MgRhCu2 [P4/mmm], neutral Mg vacancy (V_Mg), 32-atom host supercell, chemical potentials taken from the elemental phases | PET-OMAD-S (machine-learned potential) | formation energy E_f 2.71 eV
wolframite-type magnesium tungsten oxide | LDA+U | theoretical width of the largest electronic gap close to E_F 3.298 eV | theoretical energy gap between occupied and unoccupied states 3.298 eV [lab value: band gap 4.06 eV (wolframite, direct, optical absorption)]